DFT results

| Compound | Symmetry | System | Method | Au–As nearest-neighbour bond length for charge +1 [Å] | Magnitude of the Au displacement from its lattice site for defect charge +1 [Å] | Au–As nearest-neighbour bond length for charge -2 [Å] | Magnitude of the Au displacement from its lattice site for defect charge -2 [Å] |
|---|---|---|---|---|---|---|---|
| InAl3As4 | P-43m | Au on Al's site, an ordered alloy | DD-RSH-CAM | 2.52 | 0.09 | 2.54 | 0.03 |